* gaseous PtF4⁺, quartet, cation of: platinum tetrafluoride: PBE0-D3(BJ)//ωB97X-D3(BJ) (remark: the doublet is spin-contaminated, so the true gap may differ much) electronic energy of the doublet relative to the quartet 0.38 eV
* gaseous MoCpBr⁺, quartet, cation of: bromo(cyclopentadienyl)molybdenum: PBE0-D3(BJ)//ωB97X-D3(BJ) (remark: the doublet is spin-contaminated, so the true gap may differ much) electronic energy of the doublet relative to the quartet 0.59 eV
* gaseous CoCp(NH3)⁺, quartet, cation of: ammine(cyclopentadienyl)cobalt: r²SCAN-D4//ωB97X-D3(BJ) (remark: the doublet is spin-contaminated, so the true gap may differ much) electronic energy of the doublet relative to the quartet 0.28 eV
* gaseous IrClBr2⁺, quartet, cation of: dibromochloroiridium: ωB97M-V//ωB97X-D3(BJ) (remark: a ground state's spin is unsure) electronic energy of the doublet relative to the quartet 0.02 eV